Simulation summary

With r²SCAN+rVV10, we obtain for CaMgSn₂As₄ (I4̄) a lattice thermal conductivity along the most conductive direction at 300 K (BTE, r2SCAN) of 1.86 W m-1 K-1.
With r²SCAN+rVV10, we obtain for CaPb₃Se₄ (Pm3̄m) a shear elastic modulus of 31 GPa and a Young's modulus of 77 GPa.
With r2SCAN, we obtain for NbZn₂Al (P4/mmm) a r2SCAN λ⟨ω²⟩ with spin-orbit correction where applied of 99 meV² and an electron-phonon-coupling-weighted log-average phonon energy of 24.1 meV.
With r2SCAN, we obtain for Ta₆Zn₇ (R3̄m) a shear elastic modulus of 112 GPa and a Young's modulus of 278 GPa.
Calculations on Gd₂SiI₂ (P3̄m1) with r2SCAN yield a volume of 34.6 Å3/atom.
Calculations on Na₂Zr(OH)₆ (P3̄) with HSE06 yield a computed bandgap of 6.91 eV.
Calculations on AgZnGaTe₃ (C222₁) with r2SCAN yield a B0 of 47 GPa.
With r2SCAN, we obtain for a (001) slab of Mn₇(PO₄)₆ (P1̄) an ionization potential (IP) of 5.83 eV.
With r2SCAN, we obtain for a (001) slab of iron orthovanadate-II a γ_surf of 0.67 J/m2.
With r2SCAN, we obtain for Mg₂ZrCu (P4/nmm) a magnetic moment per atom of 0.00 μ_B/atom.
Calculations on Ti₃Sb (I4/mcm) with r2SCAN yield an enthalpy of formation of -0.37 eV/atom.
Calculations on cubic lanthanum aluminium oxide (Pm3̄m) with r2SCAN yield a shear elastic modulus of 144 GPa and a Young's modulus of 352 GPa.
Calculations on LaGaTe₂ (R3̄m) with DD-r²SCANH with spin-orbit coupling yield an offset of the lowest direct gap above the band gap computed with DD-r²SCANH of 0.92 eV.
Calculations on MgZn₄Te₅ (I4̄) with DD-r²SCANH with spin-orbit coupling yield a computed bandgap of 2.57 eV.
Calculations on Li₂YSi₂ (I4/mmm) with r²SCAN+rVV10 yield a shear elastic modulus of 46 GPa and a Young's modulus of 109 GPa.
With a fit to the RPA's screening (on r²SCAN's bands), we obtain for Al₈SbP₇ (F4̄3m) an inverse screening length of 1.20 Å⁻¹.
With Meep, on r²SCAN+U with the gap of HSE06, we obtain for murdochite-type Ni₆MnO₈ (Fm3̄m) a wire-grid polarizer extinction ratio at 365 nm of 0.4 dB and a wire-grid polarizer transmittance at 365 nm of 96 %.
Calculations on dibismuth triselenide (Pnma) with derived from AMSET without the carriers' screening of phonons (r²SCAN's bands fitted to HSE06's, with spin-orbit coupling), and from the phonons' Boltzmann equation (r²SCAN+rVV10) yield a maximum p-type thermoelectric figure of merit at 600 K (κL scaled from 300 K) of 0.58.
With r2SCAN, we obtain for Ta₅Al₃B (P6₃/mcm) a magnetic moment per atom of 0.00 μ_B/atom.
With r2SCAN, we obtain for a (202̄1) slab of TiW₃P₄ (P6̄m2) a γ_surf of 2.12 J/m2.
With r2SCAN, we obtain for LaAuO (P4/nmm) a volume of 20.7 Å3/atom.
Calculations on RbSbTeO₆ (Imma) with r2SCAN yield a magnetic moment per atom of 0.00 μ_B/atom.
Calculations on La₃RhSn (Pnma) with r2SCAN yield a shear elastic modulus of 19 GPa and a Young's modulus of 50 GPa.
Calculations on YTeBr (Pmmn) with HSE06 yield a computed lowest direct bandgap of 2.13 eV.
Calculations on a (111) slab of GdGa (Cmcm) with r2SCAN yield an electron work function of 3.62 eV.
With r2SCAN, we obtain for TaMoN (P4/nmm) a density ρ of 13.06 g/cc, a decomposition energy (negative if stable) of 19 meV atom⁻¹, an E_coh per atom of 7.01 eV/atom and a density of states at the Fermi energy of 0.23 per eV per atom.
With PBEsol, we obtain for W2Fe3P (P63/mmc) (remark: the magnetic order is undecided) a largest atomic magnetic moment of 0.71 μB, a volume magnetization μ0M of 0.36 T, an absolute DOS spin polarization at EF of 36 % and an energy of the lowest non-ferromagnetic order relative to the ferromagnetic state of 1 meV per magnetic atom.
Calculations on AgCuMgSiTe4 (I-4) with r²SCAN's bands fitted to HSE06's (with spin-orbit coupling) yield an input bandgap (HSE06+SOC) of 1.44 eV.
With r2SCAN, we obtain for ScSnH (Pnma) an enthalpy of formation of -0.46 eV/atom.
Calculations on disilver sulfide (Cmcm) with an optimally tuned hybrid (PBE-based, with a spin-orbit correction) yield a computed energy difference ΔEg between the smallest direct and fundamental band gaps using the optimally tuned (OT) hybrid of 0.41 eV.
With a fit to the RPA's screening (on r²SCAN's bands), we obtain for Rb₂LiAlF₆ (Fm3̄m) an inverse screening length of 1.49 Å⁻¹.
Calculations on CuPN₂ (I4̄2d) with r2SCAN yield a κL along a at 300 K (BTE, r2SCAN) of 13.16 W m-1 K-1, a b-axis lattice thermal conductivity at 300 K from the Boltzmann transport equation with r2SCAN of 13.16 W m-1 K-1, a c-axis lattice thermal conductivity at 300 K from the Boltzmann transport equation with r2SCAN of 16.97 W m-1 K-1, a r2SCAN BTE mean free path Λ50 at 50% thermal conductivity accumulation at 300 K of 287.5 nm, a κL (avg., isotopically pure, 300 K, r2SCAN-BTE) of 14.48 W m-1 K-1 and a four-phonon scattering fraction for heat-carrying modes at 300 K from the Boltzmann transport equation with r2SCAN of 19.9 %.